Ni at the Σ5 [001] symmetric tilt grain boundary with (210) boundary plane in fcc Cu, solute in place of Cu, solute density per area 1.17 nm⁻²; r2SCAN meta-GGA (remark: the solute's site lies off the boundary plane); shortest Ni-Cu distance 2.39 Å; Bader charge of the Ni solute -0.08 e; expansion normal to the boundary, relative to the clean one -0.02 Å